Computed values

Task: estimate the r2SCAN result for MgTiRhZn [F-43m, no. 216].
Answer: electron occupation of the 3d subshell per titanium atom 3.1, titanium 3d band centre (filled states only, Fermi level at zero) -1.76 eV, electron occupation of the 4d subshell per rhodium atom 8.6, rhodium 4d band centre (filled states only, Fermi level at zero) -2.72 eV, electron occupation of the 3d subshell per zinc atom 9.9 and zinc 3d band centre (filled states only, Fermi level at zero) -7.46 eV